Calculated properties

elementary step NH3(ads) + O(ads) → NH2(ads) + OH(ads) on θ-CuAl2(001) with Al termination by RPBE//rev-vdW-DF2 (remark: not checked against measurements) => energy of reaction with all species adsorbed separately 0.36 eV
the reaction Ti(NH3)F* → Ti(NH3)* + F* on N/Ti-terminated TiN(100) by rev-vdW-DF2 (remark: this method puts whole depositions too far uphill) => energy of reaction with all species adsorbed separately 1.16 eV
Cu2O(100) slab with 5.6 bridge-bonded OH per nm² (native Cu oxide model), reaction O-H* + MoCp2H2 → O-MoH2(C5H5)* + CpH (with that O pulled off the surface; MoCp2H2 = bis(cyclopentadienyl)dihydridomolybdenum), in-plane cell area 1.43 nm² by HSE06-D3(BJ)//r2SCAN+rVV10 (remark: not checked against measurements; other bonds change too) => adsorbed-product state energy with respect to the isolated reactants 0.23 eV, overall reaction energy, separated reactants to separated products 0.21 eV, desorption energy E_des of the gas-phase product -0.02 eV
amorphous Al2O3 surface with an OH density of 7.2 nm⁻², reaction C3H7Cl2Si* + H2 → C3H8Cl2Si + H* at a full inhibitor layer of trichloro(propyl)silane (bound by Si(nPr)Cl3 + H* → SiC3H7Cl2* + HCl; 2.7 per nm²), in-plane cell area 1.11 nm² by rev-vdW-DF2//r2SCAN+rVV10 (remark: r2SCAN+rVV10 missed its lab check on layers' densities and losses; one patch of a glass that a learned potential made; other bonds change too; the slab has a lower form) => adsorbed-product state energy with respect to the isolated reactants 1.26 eV, overall reaction energy, separated reactants to separated products 2.01 eV, desorption energy E_des of the gas-phase product 0.75 eV
amorphous SiO2 with 4.1 OH per nm², reaction O-H* + HfCp(NMe2)3 → O-Hf(C5H5)(NMe2)2* + HNMe2 (HfCp(NMe2)3 = (cyclopentadienyl)tris(dimethylamido)hafnium) at a full inhibitor layer of benzotriazole (bound by benzotriazole + OH* → C6H4N3* + H2O; 2.1 per nm²), less one molecule per cell,, 1.45 nm² cell by r2SCAN+rVV10 (remark: not checked against measurements; one patch of a glass that a learned potential made; the reference layer relaxed to a lower form; the slab has a lower form) => adsorbed-product state energy with respect to the isolated reactants -1.65 eV, overall reaction energy, separated reactants to separated products -1.38 eV
the reaction Ir(C2H4)2(Cp)* + H* → Ir(C2H4)2* + CpH* on Ir(111) by rev-vdW-DF2 (remark: this method puts whole depositions too far uphill) => energy of reaction with all species adsorbed separately -2.37 eV
reaction Rh(EtCp)(cod)* + H* → Rh(cod)* + EtCpH* on Rh(111), EtCpH: 1-ethylcyclopentadiene, cod: 1,5-cyclooctadiene by rev-vdW-DF2 (remark: this method puts whole depositions too far uphill) => energy of reaction with all species adsorbed separately -1.50 eV
reaction Mo(N(CH3)2)3(NH2)* → Mo(HN(CH3)2)(N(CH3)2)2(NH)* on Mo/N-terminated β-Mo2N(001) by r2SCAN+rVV10//rev-vdW-DF2 (remark: this method puts whole depositions too far uphill) => energy of reaction with all species adsorbed separately -0.08 eV
amorphous HfO2 surface with an OH density of 6.7 nm⁻², reaction MoO2Cl2 → MoO2Cl* + Cl*, in-plane cell area 1.19 nm² by HSE06-D3(BJ)//r2SCAN+rVV10 (remark: not checked against measurements; one patch of a glass that a learned potential made; other bonds change too) => adsorbed-product state energy with respect to the isolated reactants -1.98 eV
H elimination from cyclo[CH2CH2CH2CHCHCH]* on Ru(10-11) to give chd* + H*, chd: 1,3-cyclohexadiene by optB88-vdW//rev-vdW-DF2 (remark: not checked against measurements) => energy of reaction with all species adsorbed separately -0.44 eV
Si(100)-(2×1) passivated with one H per dimer atom (two per dimer), etch step H(g) → H (on its neighbour Si), with the surface's Si-Si parted (the first reaction of H• near the Ge-Si back bond of (*Si)2(*SiH)GeH; Ge in place of the reacting Si atom), 1.18 nm² slab cell by HSE06-D3(BJ)//r2SCAN+rVV10 with a CCSD(T) cluster correction (remark: not checked against measurements) => ΔE_rxn (separated reactants → product) -0.91 eV
elementary step Al(CH3)Cl2* → Al(CH3)Cl* + Cl* on the Al-terminated (110) surface of γ-TiAl by rev-vdW-DF2 (remark: this method puts whole depositions too far uphill) => energy of reaction with all species adsorbed separately 0.19 eV
SiH2I* → SiHI* + H* on the Si-terminated (10-11) surface of hexagonal MoSi2 by RPBE//rev-vdW-DF2 (remark: not checked against measurements; the surface itself rearranges) => energy of reaction with all species adsorbed separately -0.47 eV
dissociation of adsorbed CHCCC into adsorbed CHC and C2 on the Al-terminated Al3Ta(110) surface by optB88-vdW//rev-vdW-DF2 (remark: not checked against measurements) => energy of reaction with all species adsorbed separately 0.55 eV
splitting of chemisorbed SiH3CH3 into adsorbed SiH2CH3 and a hydrogen adatom on Si-terminated WSi2(112) with the tetragonal structure by RPBE//rev-vdW-DF2 (remark: not checked against measurements) => energy of reaction with all species adsorbed separately -1.19 eV
the reaction NiCp(NO)* → Ni(Cp)* + NO* on Ni/Si-terminated NiSi(111) by RPBE//rev-vdW-DF2 (remark: this method puts whole depositions too far uphill) => energy of reaction with all species adsorbed separately -0.72 eV
reaction cyclo[C(CH2CH3)(SiH2)CHCHCHCH]* → cyclo[C(CH2CH3)(SiH)CHCHCHCH]* + H* on Si-terminated NiSi2(111) by r2SCAN+rVV10//rev-vdW-DF2 (remark: not checked against measurements) => energy of reaction with all species adsorbed separately -0.37 eV
surface reaction CH3CHCHC(CH3)O_ads → CH3CCHC(CH3)O_ads + H_ads on IrAl(110), Al/Ir termination by rev-vdW-DF2 (remark: not checked against measurements) => energy of reaction with all species adsorbed separately -0.12 eV
bare TiSi2(001) in the C54 phase, reaction MoO2Cl2 → MoOCl2* + O* at a full inhibitor layer of butanal (bound by butanal → C4H7O* + H*; 3.8 per nm²), in-plane cell area 1.57 nm² by optB88-vdW//r2SCAN+rVV10 (remark: not checked against measurements; other bonds change too; the inhibitors move aside, over an unknown barrier; the slab has a lower form) => adsorbed-product state energy with respect to the isolated reactants -2.32 eV
H-covered Si0.75Ge0.25(001)-2×1, strained to the lattice of Si (−1.0%), reaction H* + H* → H2(g) (recombinative desorption) at the two atoms of one dimer (Si-H and Ge-H), 2.36 nm² cell by ωB97M-V//r2SCAN+rVV10 with a CCSD(T) cluster correction (remark: not checked against measurements; one random arrangement of the alloy; other bonds change too; the surface rearranged as it relaxed) => energy of reaction to the separated products 1.88 eV, ΔE(ads. products), pre-desorption reaction energy 1.82 eV, desorption energy E_des (gaseous product) 0.06 eV
H2* + O* → OH* + H* on an Si-terminated Mo3Si(110) slab by r2SCAN+rVV10//rev-vdW-DF2 (remark: not checked against measurements) => energy of reaction with all species adsorbed separately 0.08 eV
decomposition of surface-bound CH3CCH to surface-bound CH3CC and hydrogen adatom on Mo(110) by r2SCAN+rVV10//rev-vdW-DF2 (remark: not checked against measurements) => energy of reaction with all species adsorbed separately -0.09 eV
Al3O3N (amorphous), reaction Al-N + H2O → Al-OH + H-N of one molecule with one Al-N bond, lowest-lying among such bonds considered by r2SCAN+rVV10 (remark: this method missed its lab check on reaction energies; a learned potential made the glass; the search is unsure in glasses with a metal; the attacked bond doesn't fully break) => energy of the product minus that of the free molecule plus the empty glass -1.28 eV
hydrogenated amorphous silicon, with 10% H (modelled as H12Si108), reaction Si-Si + H2 → Si-H + H-Si of one molecule with one Si-Si bond, lowest found in a search over such bonds by r2SCAN on r2SCAN+rVV10 geometries (remark: the same calculation in r2SCAN+rVV10 missed its lab check on reaction energies; a learned potential made the glass; some cells of the glass have a lower form) => energy of the product minus that of the free molecule plus the empty glass -1.23 eV
surface reaction CH2NC_ads → CH2_ads + CN_ads at the Al/Rh-terminated (110) surface of RhAl by r2SCAN+rVV10//rev-vdW-DF2 (remark: not checked against measurements) => energy of reaction with all species adsorbed separately -0.19 eV
2×1 reconstruction of the clean Ge(001) surface, reaction SnCl4(g) → SnCl3* + Cl* (dissociative adsorption; the two halves go to neighbouring atoms of two dimers in one row) at whichever two nearby dimer atoms give the lowest path (bare Ge and bare Ge), in-plane supercell area 2.56 nm² by rev-vdW-DF2//r2SCAN+rVV10 (remark: not checked against measurements) => reaction energy ΔE, separated reactants → product -2.43 eV
NH2/NH-terminated amorphous Si3N4 (4.3 NH2/nm², 4.3 NH/nm²), reaction RuCpEt(CO)2 → Ru(C5H5)Et(CO)* + CO (RuCpEt(CO)2 = dicarbonyl(cyclopentadienyl)(ethyl)ruthenium) at a full inhibitor layer of acetylacetone (enol) (bound by Hacac + NH2* → C5H7O2* + NH3; 3.4 per nm²), less one molecule per cell,, in-plane cell area 1.16 nm² by rev-vdW-DF2//r2SCAN+rVV10 (remark: not checked against measurements; its edge-sharing tetrahedra may be unusually reactive; one patch of a glass that a learned potential made; the slab has a lower form) => adsorbed-product state energy with respect to the isolated reactants 2.30 eV, overall reaction energy, separated reactants to separated products 2.35 eV
conversion of adsorbed H2O and adsorbed fluorine into adsorbed HF and adsorbed OH on W(110) by r2SCAN+rVV10//rev-vdW-DF2 (remark: not checked against measurements) => energy of reaction with all species adsorbed separately 0.29 eV
surface decomposition of AlBr2* to AlBr* + Br* on the Al termination of Al3Ti(110) by RPBE//rev-vdW-DF2 (remark: this method puts whole depositions too far uphill) => energy of reaction with all species adsorbed separately 0.24 eV
the reaction Ta(N(CH3)2)(NH)* → Ta(NH)* + N(CH3)2* on N-terminated ε-TaN(10-11) by RPBE//rev-vdW-DF2 (remark: this method puts whole depositions too far uphill) => energy of reaction with all species adsorbed separately 0.05 eV
the reaction SiHF* → SiH* + F* on Si-terminated PtSi(011) (axes b < a < c) by optB88-vdW//rev-vdW-DF2 (remark: not checked against measurements) => energy of reaction with all species adsorbed separately -0.33 eV
La2Si2O7 (amorphous), reaction La-O + H2O → La-OH + H-O of one molecule with one La-O bond, for one 2.75 Å bond chosen for a low-energy transition state, attacked La bonded to 8 O, leaving O bonded to 1 Si and 2 La at 92° and 98° to that bond by r2SCAN+rVV10 (remark: this method missed its lab check on reaction energies; a learned potential made the glass; other bonds change too; the search is unsure in glasses with a metal; the attacked bond doesn't fully break; the product is barely a minimum) => energy of the product minus that of the free molecule plus the empty glass -0.82 eV